| crystal | system | method | remark | energy of the oxygen vacancy filling reaction with half a molecule of Cl2 (defect charge 0 unfilled and +1 filled, Fermi level at the conduction band minimum, negative if favoured) [eV] | energy of the oxygen vacancy filling reaction with half a molecule of Cl2 (defect charge +2 unfilled and +1 filled, Fermi level at the conduction band minimum, negative if favoured) [eV] |
|---|---|---|---|---|---|
| Cl on O's site in amorphous InGaZnO4 of low density (5.53 g/cm³) | at an O site originally bonded to Ga at 1.81 Å, Ga at 1.90 Å, In at 2.14 Å | HSE | a learned potential made the glass; not checked against measurements; one site in one model | -1.70 | -1.41 |